Calculated properties

## GaAl7N8 (Cm), interstitial Cr, an ordered alloy, with the pure elements as reservoirs
HSE results
remark: a lower state may be missing; a hybrid suits this metal reservoir poorly; not checked against measurements
formation energy in the -1 charge state with the Fermi level at the valence band maximum: 12.45 eV
formation energy in the -2 charge state with the Fermi level at the valence band maximum: 17.67 eV

## BiSbTe3 (P2/m), Mo on Bi's site, an ordered alloy, in the growth that favours it most, with chemical potentials relative to the elements of -0.48 eV for Mo and -0.34 eV for Bi
r2SCAN+rVV10 with HSE06 band edges results
remark: an unsure finite-size correction; not checked against measurements
formation energy in the 0 charge state with the Fermi level at the valence band maximum: 0.92 eV
defect formation enthalpy with the Fermi energy at midgap: 0.92 eV

## cubic Al₄Sb₃As (No. 215), point defect Rh_Al, ordered alloy, at the chemical-potential limit that minimizes the defect formation energy, μ_Rh = -1.83 eV and μ_Al = -0.48 eV referenced to the elements
r2SCAN+rVV10 with HSE06 band edges results
remark: a lower state may be missing; not checked against measurements
formation energy in the +1 charge state with the Fermi level at the valence band maximum: 2.65 eV
formation energy in the 0 charge state with the Fermi level at the valence band maximum: 3.14 eV
defect formation enthalpy with the Fermi energy at midgap: 3.14 eV

## c-BN, point defect Gd_B, dopant-favourable growth limit, (Δμ_Gd, Δμ_B) = (-2.75, -1.6) eV with respect to the elements
r2SCAN with HSE06 band edges results
remark: not converged with the cell's size; the guest's 4f shell is frozen; not checked against measurements
formation energy in the +2 charge state with the Fermi level at the valence band maximum: 11.26 eV
formation energy in the 0 charge state with the Fermi level at the valence band maximum: 12.01 eV
defect formation enthalpy with the Fermi energy at midgap: 12.01 eV

## cubic In₃AlAs₄ (No. 215), point defect Be_In, ordered alloy, at the chemical-potential limit that minimizes the defect formation energy, μ_Be = -0.11 eV and μ_In = -0.42 eV referenced to the elements
r2SCAN+rVV10 with HSE06 band edges + a hydrogenic model with r2SCAN's band mass results
remark: not checked against measurements
formation energy in the 0 charge state with the Fermi level at the valence band maximum: 0.88 eV

## zinc blende ZnS, Zn-site vanadium, dopant-favourable growth limit, (Δμ_V, Δμ_Zn) = (-1.59, -0.9) eV with respect to the elements
r2SCAN with HSE06 band edges results
remark: not checked against measurements
formation energy in the +2 charge state with the Fermi level at the valence band maximum: -0.61 eV
formation energy in the +1 charge state with the Fermi level at the valence band maximum: -0.62 eV
formation energy in the 0 charge state with the Fermi level at the valence band maximum: 1.30 eV
formation energy in the -1 charge state with the Fermi level at the valence band maximum: 4.88 eV
defect formation enthalpy with the Fermi energy at midgap: 1.06 eV

## MgZnO2 (Pmc21), Bi on Mg's site, an ordered alloy, in the growth that favours it most, with chemical potentials relative to the elements of 0 eV for Bi and -3.81 eV for Mg
r2SCAN with HSE06 band edges + a hydrogenic model with r2SCAN's band mass results
remark: the host itself is unstable; the chemical potentials are unsure; not checked against measurements
formation energy in the 0 charge state with the Fermi level at the valence band maximum: 2.16 eV

## monoclinic Al₇BN₈ (No. 8), point defect Ir_Al, ordered alloy, 4-fold N-coordinated 4b site, mean host bond length 1.90 Å, pure-element chemical potentials
HSE results
remark: a hybrid suits this metal reservoir poorly; not checked against measurements
formation energy in the -1 charge state with the Fermi level at the valence band maximum: 9.50 eV
formation energy in the -2 charge state with the Fermi level at the valence band maximum: 12.84 eV
formation energy in the -3 charge state with the Fermi level at the valence band maximum: 16.93 eV
formation energy in the -4 charge state with the Fermi level at the valence band maximum: 21.34 eV

## cubic Zn₄SeS₃ (No. 215), point defect Ir_Zn, chemically ordered alloy, elemental reservoirs (Δμi = 0 for all species)
HSE results
remark: a hybrid suits this metal reservoir poorly; not checked against measurements
formation energy in the -2 charge state with the Fermi level at the valence band maximum: 8.72 eV

## α-As₂Te₃ (No. 12), point defect K_As, at the 4i position with 3 Te nearest neighbours, average bond length 2.67 Å, under the growth conditions giving the lowest formation energy, Δμ(K) = -2.15 eV, Δμ(As) = 0 eV vs. the elemental references
r2SCAN+rVV10 with HSE06 band edges results
remark: a lower state may be missing; not converged with the cell's size; not checked against measurements
formation energy in the 0 charge state with the Fermi level at the valence band maximum: 1.30 eV

## cubic Ga₃AlP₄ (No. 215), point defect O_P, ordered alloy, at the chemical-potential limit that minimizes the defect formation energy, μ_O = -5.22 eV and μ_P = -1.05 eV referenced to the elements
r2SCAN with HSE06 band edges results
remark: not checked against measurements
formation energy in the +1 charge state with the Fermi level at the valence band maximum: 2.18 eV
formation energy in the -1 charge state with the Fermi level at the valence band maximum: 5.11 eV

## cubic SrTiO₃ (No. 221), point defect Mnᵢ, optimal growth conditions for doping, Mn at 0 eV on a chemical-potential scale where the pure element is 0
r2SCAN with HSE06 band edges results
remark: a lower state may be missing; an unsure finite-size correction; not checked against measurements
formation energy in the +7 charge state with the Fermi level at the valence band maximum: -6.02 eV